DFT results

compound	symmetry	system	theory	volume [Å³ per atom]
Li2NaRh3S6	No. 148	-0.8% uniaxial strain along [0001]	GGA-PBEsol	16.1
NbPt7	No. 225	-	r²SCAN	15.5
PbMg2Se2Te	Immm	+2.25% uniaxial strain along [001]	r²SCAN	26.2
KO6Ru2Sc	No. 123	-	r2SCAN+rVV10	11.4
GeO4Si	No. 65	-	SevenNet-0 (machine-learned potential)	8.9
BeTe	F-43m	+1.2% uniaxial strain along [110]	GAM	23.8
AgAl5BaNi	No. 15	-	MACE-MPA-0 (machine-learned potential)	19.7
Ge6SiSn	No. 38	-	r²SCAN	23.9
AuCuPdSn	No. 40	-	PET-OMat-S (machine-learned potential)	16.8
CoMoRuSi3	No. 25	-	GGA-PBEsol	14.4
Ge3Pb4Si	No. 160	-	MS1	29.9
Hf3NNi	No. 63	-	BEEF-vdW	15.7